First-principles data

r²SCAN run on magnesium aluminum oxide (MgAl2O4) (P2_1/m, #11) finished: bulk elastic modulus = 173 GPa; vs experimental value: MgAl2O4 (Fd-3m): bulk modulus = 196.2 GPa
r²SCAN run on KGdSiO4 (Pnma) (remark: the magnetic order is undecided) finished: net magnetic moment μ = 1.00 μ_B/atom
r²SCAN run on Sr4La5In5Ta2O24 (P-1, #2) finished: heat of formation = -2.97 eV/atom
r2SCAN+rVV10 run on Be4Sb5I (I-4, #82) finished: shallow-donor binding energy in the hydrogenic effective-mass approximation = 94.5 meV, hydrogenic donor radius = 6.3 angstrom, static permittivity εs in the screened Coulomb potential of a point charge = 12.2
r²SCAN run on Li4Rh4Pd4Pt4Ge3Si3 (C2/m, #12), (100) surface (remark: on (100), C next to Pt, O to Pd and Si) finished: r2SCAN E_act for surface dissociation of CO2 (gas-phase initial state) = 0.32 eV, r2SCAN CO2* dissociation barrier = 0.65 eV, TS energy for CO2 bond scission calculated with the r2SCAN meta-GGA = 0.32 eV, r2SCAN dissociative adsorption energy of CO2 (adjacent fragments) = -0.49 eV
r²SCAN run on magnesium tin fluoride (Mg7Sn9F48) (R-3, #148) finished: V/N = 13.8 A^3/atom
r²SCAN run on Zn7Mo15TcO52(PO4) (P1) finished: calculated energy gap = 1.26 eV
DD-r2SCANH with spin-orbit coupling run on ZnAl2As2Te (Cmc21) finished: DD-r2SCANH minimum direct gap minus fundamental gap = 0.00 eV
r²SCAN run on Ca11LaPd11ScF72 (P1, #1) finished: heat of formation = -2.66 eV/atom
r²SCAN run on zinc osmium oxide (ZnOsO4) (Cmmm, #65) finished: V/N = 10.8 A^3/atom
r²SCAN run on cobalt aluminum oxide (CoAlO3) (R32, #155), (01-12) surface, nonmagnetic calculation finished: ionization potential = 5.77 eV
r²SCAN run on Zr2Co3Sn2 (R3m) finished: net magnetic moment μ = 0.00 μ_B/atom
HSE06 run on ZnGeO3 (C2/c, #15) finished: calculated energy gap = 3.87 eV
r2SCAN+rVV10 run on niobium iridium platinum boride (NbIrPt6B) (P4/mcc, #124), (103) surface finished: surface energy σ = 1.97 J/m²
HSE06 run on BiRhSn11Ge3O32 (Fmm2) finished: net magnetic moment μ = 0.00 μ_B/atom
r2SCAN+rVV10 run on Cd-Sn-Bi compound CdSnBi2 (I-42d, #122) finished: minimum swap energy ΔE_swap over pairs of unlike atoms = 0.34 eV
r2SCAN+rVV10 run on Ag2Ga2Te3S (C2) finished: bulk elastic modulus = 49 GPa
r2SCAN+D4 run on LiB24N24 (P-31m, #162) finished: rigidity modulus = 101 GPa, modulus of elasticity = 246 GPa
HSE06+D3 run on Cd7Zn2(OH)Se2S6Cl (Cmc2_1, #36) finished: heat of formation = -0.83 eV/atom
r²SCAN run on Cs4PdTe2Cl2 (Cmmm, #65) finished: high-frequency dielectric constant ε∞ (r2SCAN) = 5.01
optB86b-vdW run on Si31P2Se31S32 (P1) finished: V/N = 24.8 A^3/atom
PBEsol run on tantalum niobium nitride (Ta7Nb12N20) (P-6m2, #187), (0001) surface finished: work function Φ = 6.46 eV
RPBE run on copper nickel germanide (Cu2NiGe) (Pmmn, #59), (010) surface, slab: large finished: E_ads(H) from RPBE = -0.36 eV, E_ads(S) from RPBE = -0.94 eV, DFT-RPBE ΔΔE_ads(H − S) = 0.58 eV
r2SCAN+rVV10 run on niobium thallium telluride (Nb5Tl2Te2) (P4/mmm, #123) finished: V/N = 22.8 A^3/atom